DFT results

compound, symmetry, case, functional, result
Zn2In2S5, P-3m1, -, DFT (LDA), ΔEf -0.63 eV atom⁻¹
Fe2CoPd, P4/mmm, -0.5% biaxial strain in the (001) plane, EAM (force field), E_strain 0.056 meV/atom; average of the two in-plane principal stresses (tension taken as positive) -0.167 GPa